Computed values

We ran r²SCAN+rVV10//rev-vdW-DF2 on CH₃NC(CH₃)(O)NCH₃* → CH₃NC(CH₃)O* + CH₃N* on Cu(111) (remark: not checked against measurements) and found that its reaction energy with each species adsorbed separately is -1.45 eV.
When interstitial W in W5Si3 (I4/mcm) is calculated with DFT (PBEsol) (remark: the same calculation in r2SCAN missed its lab check on diffusion in compounds; its lowest form is W on Si's site plus Si interstitial; a lower path may exist; the path runs obliquely to this direction), the basal-plane migration energy is 1.93 eV, the Ea for diffusion in the a–b plane, formation energy included, stoichiometric material at 300 °C is 7.06 eV, the migration energy in the basal plane, referenced to the lowest-energy metastable state on the migration path is 1.77 eV and the energy of the saddle point for in-plane (basal) diffusion above the unreconstructed defect configuration is 1.15 eV.
When an O atom (bonded to 4 In; 2.74 Å from the defect) at interstitial H (charge -1; as H on metal; nearest metals Zn at 1.7 Å, In at 2.2 Å, In at 2.4 Å, Zn at 3.1 Å and In at 3.1 Å) in indium zinc oxide (amorphous, 5 In per 1 Zn) is calculated with DFT (r2SCAN) (remark: such values missed their lab check; a learned potential made the glass; usually not the lowest form at this charge; includes a lasting rearrangement of the glass), the ¹⁷O quadrupole coupling C_Q (eQV_zz/h) is -2.26 MHz and the EFG asymmetry parameter η is 0.39.
When Ag on Ru's site in amorphous Ru72B28 (mean over sites) is calculated with PBEsol on r²SCAN geometries (remark: the same calculation in r2SCAN missed its lab check; a learned potential made the glass; some hops differ from the host atom's; only 2 sites gave a value; sites were chosen for an easy hop of the host's atom), the vacancy-assisted diffusion activation energy measured from the Ru self-diffusion value (difference of migration barriers, less the binding to the vacancy) is -0.91 eV.